First-principles data

| Formula | Space group | Functional | Average bond length from V to its 4 closest atoms [Å] | Average bond length from Nb to its 4 closest atoms [Å] |
|---|---|---|---|---|
| SrHfNbVO<sub>8</sub> | Cm, monoclinic | HSE | 1.706 | 1.835 |